When a (001)-oriented ordered Mg<sub>0.125</sub>Zn<sub>0.875</sub>O surface (Cm) (top layer Zn<sub>2</sub>O<sub>2</sub>, then MgZnO<sub>2</sub>, from the bulk band edges) is calculated with HSE06, the ionization potential is 7.12 eV. When a complex of fluorine at the oxygen position and germanium at the aluminum position in corundum (Al<sub>2</sub>O<sub>3</sub>) is calculated with r2SCAN, the binding energy (positive if they attract) (F_O(+1) + Ge_Al(+1) → F_O–Ge_Al(+2)) is -0.63 eV and the binding energy (positive if they attract) (F_O(+1) + Ge_Al(-1) → F_O–Ge_Al(0)) is 1.40 eV. When a (100)-oriented CuNbO<sub>3</sub>F surface (P-1) (top layer F, then CuNbO<sub>2</sub>, from the bulk band edges) is calculated with r2SCAN, the ionization potential is 7.61 eV. When chromium at the germanium position in delta-GeS<sub>2</sub> is calculated with HSE06, the transition level above valence band (+1/0) is 0.16 eV, the transition level below conduction band (+1/0) is 3.20 eV, the transition level above valence band (0/-1) is 1.75 eV, the transition level below conduction band (0/-1) is 1.61 eV, the transition level above valence band (-1/-2) is 3.17 eV and the transition level below conduction band (-1/-2) is 0.18 eV. We ran HSE06 on interstitial chlorine diffusion in rutile GeO<sub>2</sub> (P4<sub>2</sub>/mnm) (q = -1) (remark: In r2SCAN a form with the displaced host atom further from the guest, or the host further rearranged, lies up to 0.3 eV below the lowest compact form) and found that its migration barrier (along [0 0 1]) is 0.23 eV. When GeSbTe<sub>3</sub> (R3m) is calculated with r2SCAN+rVV10, the exfoliation energy is 23.6 meV/Å², the exfoliation energy is 69 meV/atom, the layer states at Fermi level is 0.46 per eV per atom, the layer step in vacuum level is 0.11 eV and the layer thickness between outermost nuclei is 7.25 Å. When a (100)-oriented FePS surface (P2<sub>1</sub>/c) (top layer S, then Fe, from the bulk band edges) is calculated with r2SCAN, the electron affinity is 5.20 eV. We ran r2SCAN on the (101) surface of TiRuGe (Ima2) (ending in RuGe over TiRu and, on the other side, ending in TiGe2 over Ti) and found that its mean surface energy is 1.88 J/m² and its mean tensile surface stress averaged over directions is 2.1 N/m.